Calculated properties

Formula & Space group & Case & Method & Remark & Overall reaction energy per atom removed [eV] \\
\hline
glassy HfF$_{4}$ & - & reaction Hf* + 4 F* + 3 HCOOH(g) → Hf vacancy + HfF(HCOO)3(g) + 3 HF(g) at a top Hf atom (originally bonded to 6 F), in-plane supercell area: 1.39 nm2 & HSE06-D3(BJ)//r2SCAN+rVV10 & r2SCAN+rVV10 missed its lab check on which materials etch; one site of one small amorphous model & 3.20 \\
F-terminated α-Al$_{2}$O$_{3}$(0001) (10.2 F/nm²) & - & reaction Al* + 3 F* + 2 PMe3(g) → Al vacancy + AlF3(PMe3)2(g) at a top Al atom (originally bonded to 3 F and 3 O), with surface reconstruction, 1.37 nm² surface cell & RPBE//r2SCAN+rVV10 & not checked against measurements; the starting site has a lower form; the surface has many rebuilt forms, and lower ones may exist & 1.24 \\
amorphous HfO$_{2}$ with 6.7×10¹⁴ F atoms/cm² & - & reaction Hf* + 4 F* + HBr(g) → Hf vacancy + HfF3Br(g) + HF(g) at a top Hf atom (originally bonded to 5 F and 1 O), in-plane supercell area: 1.19 nm2 & rev-vdW-DF2//r2SCAN+rVV10 & r2SCAN+rVV10 missed its lab check on which materials etch; one patch of a glass that a learned potential made; the surface is metastable, as it has a lower form & 3.62 \\
α-AlF3(01-12) with one added AlF3 unit & - & reaction Al* + 3 F* + 2 Hacac(g) → AlF(acac)2(g) + 2 HF(g) at the added Al atom (originally bonded to 5 F), 1.92 nm² cell & ωB97M-V//r2SCAN+rVV10 & r2SCAN+rVV10 missed its lab check on which materials etch & 2.14 \\
adsorbate-free anatase TiO$_{2}$(101) & - & reaction Ti* + 4 CH3OH(g) → Ti vacancy holding 4 H + Ti(OCH3)4(g) at a top Ti atom (originally bonded to 5 O), in-plane supercell area: 1.55 nm2 & r2SCAN+rVV10 & this method missed its lab check on which materials etch & -0.65 \\
In$_{2}$O$_{3}$ in its bulk form & Ia-3 & etch reaction 1/2 In2O3(s) + 3 HCl(g) + PEt3(g) → InCl3(PEt3)(g) + 1.5 H2O(g) & rev-vdW-DF2//r2SCAN+rVV10 & only r2SCAN+rVV10 has a lab check's verdict; the last uptake includes an O atom's return to its site & -1.90 \\
bixbyite-structure Y$_{2}$O$_{3}$(111) fluorinated to 3.1 F per nm² & - & reaction Y* + 3 F* + 3 Al(CH3)3(g) → Y vacancy + Y(CH3)3(g) + 3 AlF(CH3)2(g) at a top Y atom (originally bonded to 3 O and 3 F), in-plane supercell area: 1.94 nm2 & HSE06-D3(BJ)//r2SCAN+rVV10 & r2SCAN+rVV10 missed its lab check on which materials etch & 10.39 \\
β-ZrF4(-111) & - & reaction Zr* + 4 F* + SiI4(g) → Zr vacancy + ZrF3I(g) + SiFI3(g) at a top Zr atom (originally bonded to 6 F), 1.80 nm² cell & rev-vdW-DF2//r2SCAN+rVV10 & r2SCAN+rVV10 missed its lab check on which materials etch & 1.89 \\